Calculated properties

[HSE] monoclinic aluminum orthoniobate: net spin moment = 0.00 μB per atom
[r2SCAN+rVV10] monoclinic monocalcium silicate (P2_1/c, #14): net spin moment = 0.00 μB per atom
[r²SCAN] monoclinic LuMnSn2 (P2_1/m, #11): net spin moment = 0.00 μB per atom
[GGA-PBEsol] hexagonal YHf3N4 (P6_3/mmc, #194): net spin moment = 0.00 μB per atom